First-principles data

Formula; Symmetry; System; Theory; Remark; Result
MgAl2Te4; I-4; -; PBEsol; without LO-TO splitting; highest zone-center phonon 328 cm-1
GaBP2; P-4m2; -; PBEsol; doubtful: the gap is so narrow that the bands may be inverted; electron effective mass 0.25 m_e
InNY₂; R-3m, rhombohedral; -; HSE06; -; "density of states within about 0.2 eV of the Fermi level 0.417 states/eV per atom; mean Fermi velocity 5.911 10⁵ m/s"
HS₂Sb; C2/m, monoclinic; +2.4% biaxial (010) strain at constant perpendicular cell length; r2SCAN+D3(BJ); -; lowest optical phonon at the zone centre (negative if imaginary) -25.15 cm⁻¹